Simulation summary

- m-zirconia, substitutional calcium impurity at the zirconium site adjacent to interstitial hydrogen, charge 0, spin 1/2, about C1 symmetry, nucleus: O with 2 Zr at 2.09 to 2.14 Å, 1 O at 2.30 Å and 1 Ca at 2.50 Å, with the most spin: r2SCAN on HSE06 geometries (remark: this charge is never the stable one; in a test radical the isotropic part was over 25% off the all-electron value) ¹⁷O A_iso -84.3 MHz, axial component of the ¹⁷O hyperfine tensor, (A∥ − A_iso)/2 -91.8 MHz
- monoclinic hafnium oxide (P2_1/c), substitutional indium impurity at the hafnium site adjacent to a substitutional lutetium impurity at the hafnium site, charge -1, spin 1/2, about C1 symmetry, nucleus: O with 1 Hf at 2.10 Å, 1 Lu at 2.23 Å and 1 In at 2.28 Å, with the most spin: DD-PBE0 on HSE06 geometries (remark: this charge is never the stable one) ¹⁷O A_iso -40.5 MHz, axial component of the ¹⁷O hyperfine tensor, (A∥ − A_iso)/2 -122 MHz, ¹⁷O C_Q -14.6 MHz, Voronoi spin population of the atom 0.825 electrons
- cubic yttrium oxide (Ia-3), substitutional nitrogen impurity at the oxygen site adjacent to a substitutional nitrogen impurity at the oxygen site, charge +3, spin 1/2, about C1 symmetry, nucleus: O with 4 Y at 2.28 to 2.31 Å, 3.66 Å from the atom with the most spin: PBEsol on HSE06 geometries ¹⁷O A_iso -3.29 MHz, axial component of the ¹⁷O hyperfine tensor, (A∥ − A_iso)/2 -2.97 MHz, ¹⁷O C_Q 0.98 MHz, Voronoi spin population of the atom 0.019 electrons
- periclase (magnesium oxide), substitutional cadmium impurity at the magnesium site, charge +1, spin 1/2, about D2h symmetry, nucleus: O with 5 Mg at 2.03 to 2.12 Å and 1 Cd at 2.22 Å, 3.08 Å from the atom with the most spin, mean of 2 alike: DD-PBE0 on HSE06 geometries ¹⁷O A_iso 7.77 MHz, axial component of the ¹⁷O hyperfine tensor, (A∥ − A_iso)/2 -0.17 MHz, ¹⁷O C_Q -0.80 MHz, Voronoi spin population of the atom -0.004 electrons
- HfZrO4 (Pc), Mg on Hf's site next to Si on Hf's site, polar orthorhombic phase, Hf and Zr in alternate (001) planes, charge -1, spin 1/2, about C1 symmetry, nucleus: O with 1 Hf at 2.04 Å, 1 Zr at 2.15 Å and 1 O at 2.34 Å, with the most spin: r2SCAN on HSE06 geometries (remark: this charge is never the stable one; in a test radical the isotropic part was over 25% off the all-electron value) ¹⁷O A_iso -84.6 MHz, axial component of the ¹⁷O hyperfine tensor, (A∥ − A_iso)/2 -107 MHz
- alpha-alumina (R-3c), substitutional carbon impurity at the aluminum site adjacent to a substitutional magnesium impurity at the aluminum site, charge +1, spin 1/2, about C1 symmetry, nucleus: O with 2 Al at 1.82 to 1.91 Å and 1 Mg at 1.96 Å, with the most spin: PBEsol on HSE06 geometries ¹⁷O A_iso -24.8 MHz, axial component of the ¹⁷O hyperfine tensor, (A∥ − A_iso)/2 -94.3 MHz, ¹⁷O C_Q -9.91 MHz, Voronoi spin population of the atom 0.617 electrons
- beta-Ga2O3 (C2/m), Ca on Ga's site next to F on O's site, charge +1, spin 1/2, on the O site with 3 Ga at a mean 1.91 Å and the Ga site with 6 O at a mean 2.00 Å, about C1 symmetry, nucleus: O with 2 Ga at 1.90 to 2.07 Å and 1 Ca at 2.31 Å, with the most spin: DFT-HSE06 ¹⁷O A_iso -55.8 MHz, axial component of the ¹⁷O hyperfine tensor, (A∥ − A_iso)/2 -126 MHz, ¹⁷O C_Q -14.1 MHz, asymmetry parameter η 0.55, Voronoi spin population of the atom 0.848 electrons, atomic s spin population ρ_s (PAW sphere) 0.013 electrons
- rutile germanium dioxide, substitutional nickel impurity at the germanium site, charge -2, spin 1, about D2h symmetry, nucleus: O with 2 Ge at 1.80 Å and 1 Ni at 2.00 Å, 2.0 Å from the atom with the most spin, mean of 2 alike: DD-PBE0 on HSE06 geometries ¹⁷O A_iso -34.4 MHz, axial component of the ¹⁷O hyperfine tensor, (A∥ − A_iso)/2 -3.44 MHz, ¹⁷O C_Q 7.35 MHz, Voronoi spin population of the atom 0.031 electrons